Crystal; Symmetry; System; Functional; Result
ZnPt6La2(0001) surface; P-3m1; 18.2-Å-thick slab; PBEsol; γ_surf 1.03 J/m2
TaWAs3(100) surface; C2/m; 11.0-Å-thick slab; HSE12s; E_vac − E_F 5.00 eV